{"formula": "perovskite SrTiO3/BaTiO3 (110) superlattice", "case": "2 and 2 cation planes in turn, stress-free, space group Pc, pseudocubic axes a ≤ b", "xc": "DFT (LDA)", "remark": "not checked against measurements; omits the quantum motion that keeps real SrTiO3 non-polar", "average Ti polar off-centering along a [Å]": 0.058, "polar displacement parallel to b averaged over titanium sites [Å]": 0.058, "mean Ti polar displacement along the c axis [Å]": 0.036}